sodium silver hafnium sulfide NaAg₃HfS₄ (space group P-43m, #215), calcium incorporated on the sodium sublattice (Ca_Na), 1/4 substitution
functional: HSE06
remark: doubtful: it includes the strain energy of another functional's geometry
substitution energy: 0.26 eV

intermetallic SrLaIr (space group P3m1, #156), gadolinium incorporated on the lanthanum sublattice (Gd_La), 1/9 substitution
functional: PET-OMat-S (machine-learned potential)
substitution energy: 0.25 eV

Ta3Zn2N (space group P4132), C substituting for N, 1 in 4
functional: PBEsol
substitution energy: 1.57 eV

intermetallic Ba₅Bi₃ (space group P6₃/mcm, #193), cesium incorporated on the barium sublattice (Cs_Ba) (14-fold site), 1/20 substitution
functional: PET-OMAD-S (machine-learned potential)
substitution energy: 0.31 eV

Pb2SSe (space group Pm), Cl substituting for S (site 2 of 3), 1 in 6
functional: HSE06
remark: doubtful
substitution energy: -0.07 eV

nickel cobalt selenide NiCo₂Se₄ (space group I4₁/amd, #141), phosphorus incorporated on the selenium sublattice (P_Se), 1/16 substitution
functional: HSE06
remark: doubtful: it includes the strain energy of another functional's geometry
substitution energy: 0.88 eV

intermetallic La₂Rh₂In (space group P4/mbm, #127), cerium incorporated on the lanthanum sublattice (Ce_La), 1/12 substitution
functional: r²SCAN+SOC
remark: doubtful: it includes the strain energy of another functional's geometry
substitution energy: -0.20 eV

Ge₂PS₃Sc₆ (space group P-1, #2), chlorine incorporated on the sulfur sublattice (Cl_S) (site 2 of 2), 1/9 substitution
functional: LDA
remark: doubtful: it includes the strain energy of another functional's geometry
substitution energy: 0.97 eV

B₂CsO₆Ta (space group Pmn2₁, #31), sulfur incorporated on the oxygen sublattice (S_O) (site 1 of 4), 1/24 substitution
functional: PBEsol
substitution energy: 3.41 eV

magnesium cadmium telluride MgCd₃Te₄ (space group Pmm2, #25), mercury incorporated on the cadmium sublattice (Hg_Cd) (site 1 of 2), 1/12 substitution
functional: r²SCAN+rVV10
remark: doubtful: it includes the strain energy of another functional's geometry
substitution energy: 0.75 eV

titanium tin selenide TiSnSe₄ (space group P-3m1, #164), tantalum incorporated on the titanium sublattice (Ta_Ti), 1/6 substitution
functional: r²SCAN+D3(BJ)
substitution energy: 1.16 eV

Na3N (space group Pm-3m), P substituting for N, 1 in 8
functional: WC
remark: doubtful: it includes the strain energy of another functional's geometry
substitution energy: -1.12 eV

cubic pyrochlore calcium pyroniobate, chromium incorporated on the niobium sublattice (Cr_Nb), 1/8 substitution
functional: GAM
remark: doubtful: it includes the strain energy of another functional's geometry
substitution energy: 4.39 eV

intermetallic Sr₅Ga₉ (space group R-3m, #166), yttrium incorporated on the strontium sublattice (Y_Sr) (16-fold site), 1/10 substitution
functional: SOGGA
remark: doubtful: it includes the strain energy of another functional's geometry
substitution energy: -0.43 eV

MAX-phase CGaV₂, lead incorporated on the gallium sublattice (Pb_Ga), 1/8 substitution
functional: PBEsol
substitution energy: 1.65 eV

TiO (titanium monoxide) (space group P-62m, #189), chromium incorporated on the titanium sublattice (Cr_Ti) (3-fold site), 1/18 substitution
functional: r²SCAN+rVV10
substitution energy: 2.76 eV

YSc2Pd4Zn (space group R-3m), Ga substituting for Zn, 1 in 4
functional: HSE06
substitution energy: -0.36 eV

intermetallic Zr₂PdAu (space group P4/mmm, #123), cadmium incorporated on the gold sublattice (Cd_Au), 1/8 substitution
functional: optB88-vdW
remark: doubtful: it includes the strain energy of another functional's geometry
substitution energy: 1.12 eV

C₅Si₃Ti₂ (space group I-4m2, #119), hafnium incorporated on the titanium sublattice (Hf_Ti), 1/10 substitution
functional: r²SCAN
substitution energy: 0.21 eV

Sr2Ta2O7 (space group Cmcm), Y substituting for Sr (12-fold site), 1 in 8
functional: PET-OMat-S (machine-learned potential)
substitution energy: -0.13 eV

Zr3FeN (space group Cmcm), Co substituting for Fe, 1 in 6
functional: GAM
remark: doubtful: it includes the strain energy of another functional's geometry
substitution energy: -1.11 eV

intermetallic Nb₃Mo (space group Fm-3m, #225), vanadium incorporated on the molybdenum sublattice, 1/8 substitution
functional: PBEsol
substitution energy: 0.44 eV

D024 ZrPt3 (space group P63/mmc), Y substituting for Zr (site 2 of 2), 1 in 8
functional: HSE06
substitution energy: 0.11 eV

Ni2Sn2Sb (space group P-1), Bi substituting for Sb, 1 in 6
functional: LDA
remark: doubtful: it includes the strain energy of another functional's geometry
substitution energy: 0.47 eV